Computed values

formula & space group & system & theory & result \\
\hline
rhombohedral CaZrPd$_{4}$Bi$_{2}$ & R$\bar{3}$m & (0001) biaxial strain, ε = +0.5% & GGA-PBEsol & out-of-plane strain normal to (0001) -0.540 % \\
trigonal MgZn$_{2}$O$_{3}$ & P3m1 & (0001) biaxial strain, ε = -1.5% & GGA-PBE & orientationally averaged effective hole mass (harmonic average) 0.822 m_e; elastic strain energy 3.838 meV atom⁻¹; mean in-plane stress σ$_{∥}$ (positive = tensile) -3.241 GPa \\